Calculated properties

When PrN (100) on CaAgAs (10-10) is calculated with r²SCAN+rVV10 with HSE06 band edges (remark: 4f levels left out; this method missed its lab check), the conduction-band offset (film minus the substrate) is -0.52 eV.
We ran r²SCAN+rVV10 with HSE06 band edges on Pm-3m Ca3BiN(110) on Pbam PbZrO3(100) (remark: this method missed its lab check) and found that its conduction-band offset (film minus the substrate) is -0.02 eV.
We ran DFT (r2SCAN) on zirconium copper silicide (Zr2CuSi) (#11) and found that its theoretical energy gap is 0.00 eV.
We ran r²SCAN+U+rVV10 shifted to the HSE06 gap on uranium titanium iodide (UTiI6) (#12) and found that its optical constant n at 589 nm is 1.84 and its α_dir(589 nm) is 7.3 per μm.
When cerium nickel silicide (Ce3Ni2Si8) (#65) is calculated with DFT (r2SCAN), the main component Vzz of the EFG tensor at Ni is -1.05 ×10²¹ V/m², the electric field gradient asymmetry η at the nickel nucleus is 0.15, the modulus of the nickel nuclear quadrupole coupling e²Qq/h is 4.10 MHz and the highest ν_NQR(Ni) is 2.06 MHz.
When antisite K on the Cd sublattice (K(Cd)) in K3Cd2SbO6 (#12) (in the growth that favours it most) is calculated with r²SCAN with HSE06 band edges (remark: further charges may be stable), the formation energy at the VBM for charge state 0 is 1.49 eV.
When free holes in Cu2O3 (dicopper trioxide) (#43) is calculated with HSE06+SOC (remark: The holes are so heavy that they may hop rather than move in bands, which the calculation assumes), the thermopower S with 1e+18 carriers/cm³ at 900 K is 814 uV/K, the thermopower S with 1e+19 carriers/cm³ at 900 K is 690 uV/K, the thermopower S with 1e+20 carriers/cm³ at 900 K is 492 uV/K and the thermopower S with 1e+21 carriers/cm³ at 900 K is 293 uV/K.
When a VRh3/InAlAs2 (001) stack is calculated with DFT (r2SCAN), the interfacial energy is 0.73 J/m2.
When Na2HgSe2 (I4/mmm) is calculated with r²SCAN+rVV10, the modulus of the mercury nuclear quadrupole coupling e²Qq/h is 677 MHz and the highest ν_NQR(Hg) is 338 MHz.
We ran DFT (r2SCAN) on Au-197 Moessbauer spectrometry of La2Au3Zn6 intermetallic (#189) and found that its quadrupole splitting ΔEQ of Au is 3.12 mm/s, its main component Vzz of the EFG tensor at Au is 29.3 ×10²¹ V/m² and its electric field gradient asymmetry η at the gold nucleus is 0.11.
When orthorhombic silver(I) sulfate (#70) is calculated with DFT (r2SCAN), the rms atomic displacement of silver per Cartesian direction at 298 K is 0.154 Å, the rms atomic displacement of sulfur per Cartesian direction at 298 K is 0.121 Å and the rms atomic displacement of oxygen per Cartesian direction at 298 K is 0.175 Å.
We ran DFT (r2SCAN) on amorphous Ti0.9Al0.1O1.95 on monolayer MoS2 (remark: a learned potential made the glass; this method failed its lab check) and found that its density of the dielectric is 3.153 g/cc and its insulator's high-frequency relative permittivity ε∞ is 4.280.
When BaIn2As2 (P2/m) is calculated with HSE06+SOC, the ni at 300 K is 6.7e+12 per cm³.
We ran DFT (r2SCAN) on Au-197 Moessbauer spectrometry of barium silver gold silicide (BaAgAu2Si) (#123) and found that its quadrupole splitting ΔEQ of Au is -3.51 mm/s, its main component Vzz of the EFG tensor at Au is -32.9 ×10²¹ V/m² and its electric field gradient asymmetry η at the gold nucleus is 0.18.
When thortveitite-type manganese(II) pyroarsenate is calculated with r²SCAN+SOC, the MCA constant is 0.036 MJ/m³ and the MAE is 0.016 meV per magnetic atom.
When calcium lutetium oxide (CaLu2O4) (#227) is calculated with GW (G0W0 from r²SCAN), the theoretical energy gap is 6.20 eV.
We ran DFT (r2SCAN) on Au-197 Moessbauer spectrometry of calcium palladium gold silicide (CaPdAuSi2) (#119) and found that its quadrupole splitting ΔEQ of Au is 0.17 mm/s, its main component Vzz of the EFG tensor at Au is 1.64 ×10²¹ V/m² and its electric field gradient asymmetry η at the gold nucleus is 0.00.
When a Ni-on-In substitution (Ni(In)) in a-InGaZnO4 (mean over sites) is calculated with hybrid DFT (HSE06) (remark: this method failed its lab check; a learned potential made the glass; only 2 of 6 sites gave a value), the effective correlation energy U for charge state 0 is 0.89 eV.
When conduction electrons in copper tantalum oxide (Cu3Ta7O19) (#176) is calculated with r²SCAN+SOC, the maximum PF/τ at 300 K is 12 ×10¹⁰ W/(m K² s), the maximum PF/τ at 600 K is 21 ×10¹⁰ W/(m K² s) and the maximum PF/τ at 900 K is 25 ×10¹⁰ W/(m K² s).
When a Hf interstitial (Hf(i)) in strontium hafnium oxide (Sr2Hf3O8) (#12) is calculated with r²SCAN with HSE06 band edges, the charge-state transition level (−2/−1) referenced to the VBM is 5.53 eV and the charge-state transition level (−2/−1) under the CBM is 0.42 eV.
When Hf6MnTe2 (P-62m) is calculated with r²SCAN+SOC, the local orbital moment on Mn for spin quantisation along the c axis is -0.008 μ_B and the m_orb(Mn) for M ∥ a is -0.025 μ_B.
When Sr3Ir4Ge4 (I-43m) is calculated with DFT (r2SCAN), the main component Vzz of the EFG tensor at Ir is -4.35 ×10²¹ V/m² and the electric field gradient asymmetry η at the iridium nucleus is 0.00.
We ran DFT (r2SCAN) on lanthanum cobalt nickel arsenide (LaCoNiAs2) (#129) and found that its E above hull is 44 meV atom⁻¹.
We ran HSE06+SOC on Be2SnGeAs4 (#82) and found that its S (undoped, 600 K) is 6 uV/K.